{"compound": "Cu2ZnIn2S5 (312) surface", "space_group": "Cm", "method": "r²SCAN+rVV10", "surface energy per unit area [J m⁻²]": 0.67}
{"compound": "Ti5Re4Al (001) surface", "space_group": "P4/mmm", "method": "r²SCAN", "surface energy per unit area [J m⁻²]": 1.91}
{"compound": "Rb12Au6O (2-1-13) surface", "space_group": "R-3", "method": "r²SCAN+rVV10", "remark": "perhaps lowered by a distortion", "surface energy per unit area [J m⁻²]": 0.20}
{"compound": "Sr4N2Cl5", "space_group": "Immm", "system": "(121) surface", "method": "r²SCAN+rVV10", "surface energy per unit area [J m⁻²]": 0.41}
{"compound": "Sc4Ni3Ga (321) surface", "space_group": "Im-3m", "system": "no spin", "method": "r²SCAN", "surface energy per unit area [J m⁻²]": 1.48}
{"compound": "TiWB3 (111) surface", "space_group": "Cmcm", "method": "r²SCAN", "surface energy per unit area [J m⁻²]": 2.85}
{"compound": "Ba2PaO4", "space_group": "Pbam", "system": "(111) surface", "method": "r²SCAN", "surface energy per unit area [J m⁻²]": 0.62}
{"compound": "BeAl2SiN4 (101) surface", "space_group": "I-42m", "method": "r²SCAN", "surface energy per unit area [J m⁻²]": 3.06}